DFT results

## (SH + H)/Ge(100)-(2×1) (one pair per dimer, all SH on one side of the row), surface S atom (bonded to Ge, and to Hf of the adsorbate; accepting an H bond from S; 0.1 Å below the adsorbate-free surface's top heavy atom) beside the adsorbed product of the step S-H* + Hf(NMe2)4 → S-Hf(NMe2)3* + HNMe2, coverage 0.78 per nm²
r²SCAN+rVV10 results
remark: the product may have lower forms
bond length d(S-Ge): 2.22 Å
S(surface)-Hf(adsorbate) bond distance: 2.51 Å
H···acceptor distance of the hydrogen bond accepted from S: 2.57 Å